First-principles data

When an O atom (bonded to 2 In and 1 Ga; 3.68 Å from the defect) at interstitial H (charge -1; as a hydroxyl; nearest metals In at 2.5 Å, In at 2.7 Å, Ga at 2.8 Å, In at 2.8 Å and In at 2.9 Å) in amorphous mixed oxide of indium, gallium and zinc in the atomic proportions 2:2:1 is calculated with DFT-r2SCAN (remark: such values missed their lab check; a learned potential made the glass; metals trap two of the electrons, and in HSE06 such forms are almost never as stable as charge +1), the quadrupole coupling C_Q of ¹⁷O is 5.13 MHz and the field-gradient asymmetry η is 0.74.
When an O atom (bonded to 2 In, 1 Ga and 1 Zn; 3.31 Å from the defect) at an O vacancy (charge +2; the missing O was bonded to 1 In, 1 Ga and 1 Zn; nearest metals Zn at 2.0 Å, Ga at 2.3 Å, In at 2.5 Å, Ga at 3.1 Å and Ga at 3.3 Å) in InGaZnO4 in the amorphous phase is calculated with DFT-r2SCAN (remark: such values missed their lab check; a learned potential made the glass), the quadrupole coupling C_Q of ¹⁷O is 3.89 MHz and the field-gradient asymmetry η is 0.27.